Calculated properties

| Compound | Symmetry | Functional | Result |
|---|---|---|---|
| orthorhombic MoSb2 | #36 | DFT (r2SCAN) | electrons per atom (filled shells, Mo 4d) 5.7; band centre from the Fermi level (filled shells, Mo 4d) -2.18 eV; electrons per atom (filled shells, Sb 5s) 1.6; band centre from the Fermi level (filled shells, Sb 5s) -9.80 eV; electrons per atom (filled shells, Sb 5p) 3.2; band centre from the Fermi level (filled shells, Sb 5p) -3.61 eV |
| monoclinic FH4NO4SSn | #14 | r2SCAN+rVV10 | electrons per atom (filled shells, F 2p) 5.6; band centre from the valence band top (filled shells, F 2p) -3.37 eV |
| tetragonal BaMgRhZn2 | #123 | DFT (r2SCAN) | electrons per atom (filled shells, Ba 5p) 6.0; band centre from the Fermi level (filled shells, Ba 5p) -14.21 eV; electrons per atom (filled shells, Rh 4d) 9.0; band centre from the Fermi level (filled shells, Rh 4d) -2.31 eV; electrons per atom (filled shells, Zn 3d) 10; band centre from the Fermi level (filled shells, Zn 3d) -6.95 eV |
| rhombohedral LaMn2Si | #160 | DFT (r2SCAN) | electrons per atom (filled shells, Si 3p) 3.3; band centre from the Fermi level (filled shells, Si 3p) -3.06 eV |
| trigonal CaGeSn | #156 | DFT (r2SCAN) | electrons per atom (filled shells, Sn 5s) 1.5; band centre from the Fermi level (filled shells, Sn 5s) -8.05 eV; electrons per atom (filled shells, Sn 5p) 2.9; band centre from the Fermi level (filled shells, Sn 5p) -3.49 eV; electrons per atom (filled shells, Ge 4s) 1.5; band centre from the Fermi level (filled shells, Ge 4s) -9.23 eV |
| orthorhombic GaLa3Rh3 | #63 | DFT (r2SCAN) | electrons per atom (filled shells, La 5d) 2.1; band centre from the Fermi level (filled shells, La 5d) -2.17 eV; electrons per atom (filled shells, La 4f) 0.2; band centre from the Fermi level (filled shells, La 4f) -1.94 eV; electrons per atom (filled shells, Rh 4d) 8.3; band centre from the Fermi level (filled shells, Rh 4d) -2.40 eV |
| tetragonal Ni2PtZn | #139 | DFT (r2SCAN) | electrons per atom (filled shells, Ni 3d) 8.9; band centre from the Fermi level (filled shells, Ni 3d) -1.88 eV; electrons per atom (filled shells, Pt 5d) 9.2; band centre from the Fermi level (filled shells, Pt 5d) -3.85 eV; electrons per atom (filled shells, Zn 3d) 10; band centre from the Fermi level (filled shells, Zn 3d) -7.49 eV |
| tetragonal AgAl8Sc2 | #123 | DFT (r2SCAN) | electrons per atom (filled shells, Sc 3d) 2.2; band centre from the Fermi level (filled shells, Sc 3d) -2.22 eV; electrons per atom (filled shells, Ag 4d) 9.6; band centre from the Fermi level (filled shells, Ag 4d) -7.06 eV; electrons per atom (filled shells, Al 3p) 2.2; band centre from the Fermi level (filled shells, Al 3p) -3.79 eV |
| tetragonal As2BaCu2MnO2Sr | #107 | DFT (r2SCAN) | electrons per atom (filled shells, As 4s) 1.7; band centre from the Fermi level (filled shells, As 4s) -11.00 eV; electrons per atom (filled shells, As 4p) 4.4; band centre from the Fermi level (filled shells, As 4p) -2.88 eV; electrons per atom (filled shells, O 2p) 5.2; band centre from the Fermi level (filled shells, O 2p) -4.08 eV |
| Mg4NiPd | P4/mmm | DFT (r2SCAN) | electrons per atom (filled shells, Ni 3d) 9.1; band centre from the Fermi level (filled shells, Ni 3d) -1.56 eV; electrons per atom (filled shells, Pd 4d) 9.7; band centre from the Fermi level (filled shells, Pd 4d) -3.32 eV |
| tetragonal Al5Cu4Fe | #123 | DFT (r2SCAN) | electrons per atom (filled shells, Fe 3d) 7.2; band centre from the Fermi level (filled shells, Fe 3d) -1.71 eV; electrons per atom (filled shells, Cu 3d) 9.7; band centre from the Fermi level (filled shells, Cu 3d) -4.52 eV; electrons per atom (filled shells, Al 3p) 2.5; band centre from the Fermi level (filled shells, Al 3p) -4.72 eV |
| tetragonal Al6Au2Ba2Ge3 | #107 | DFT (r2SCAN) | electrons per atom (filled shells, Ba 5p) 5.9; band centre from the Fermi level (filled shells, Ba 5p) -13.95 eV; electrons per atom (filled shells, Au 5d) 9.6; band centre from the Fermi level (filled shells, Au 5d) -5.93 eV; electrons per atom (filled shells, Al 3p) 2.1; band centre from the Fermi level (filled shells, Al 3p) -4.18 eV |